First-principles data

Task: estimate the r2SCAN result for the point defect Nb_V (next to 4 Pt and 10 V) in PtV7 (space group I4/mmm) (1 out of 28).
Answer: substitution energy 0.16 eV